Calculated properties

CoAu2CuSn2 (space group Immm)
functional: AM05
remark: not the ground state; doubtful: it includes the strain energy of another functional's geometry
heat of formation: -0.06 eV/atom

Ba4MgCdBi4 (space group Cm)
functional: vdW-DF-cx
remark: doubtful: it includes the strain energy of another functional's geometry
heat of formation: -0.89 eV/atom

HfTiPtS6 (space group P3m1)
functional: LDA
heat of formation: -1.21 eV/atom

CuMn2InTe4 (space group I-42m)
functional: HSE
heat of formation: -0.58 eV/atom

Ba4HfSnO8 (space group Cmmm)
functional: GGA-PBEsol
heat of formation: -2.90 eV/atom

HfZrPt2Ga4 (space group Amm2)
functional: MACE-MPA-0 (machine-learned potential)
heat of formation: -0.74 eV/atom

ordered Ba0.25Ca0.75O (space group P4/mmm)
functional: r²SCAN
heat of formation: -2.97 eV/atom

ZrTa3Al2C2 (space group P3m1)
functional: optB88-vdW
heat of formation: -0.65 eV/atom

Ti2RuNiAl2 (space group P-6m2)
functional: GGA-PBEsol
heat of formation: -0.51 eV/atom

Ni2AuAl (space group P4/mmm)
functional: rSCAN
heat of formation: -0.37 eV/atom

KInO2 (space group R3m)
functional: GGA-PBEsol
heat of formation: -1.64 eV/atom

HfTa2W3 (space group P-3m1)
functional: rev-vdW-DF2
remark: doubtful: it includes the strain energy of another functional's geometry
heat of formation: 0.04 eV/atom

AlInSi2S6 (space group Cm)
functional: rVV10
heat of formation: -0.73 eV/atom

Ca3ZnN2O (space group P4/mmm)
functional: WC
heat of formation: -1.42 eV/atom

Mg2PtZn (space group P6_3/mmc)
functional: HSE
heat of formation: -0.61 eV/atom

Sr2Al3Ge (space group P-6m2)
functional: revTPSS
remark: doubtful: it includes the strain energy of another functional's geometry
heat of formation: -0.33 eV/atom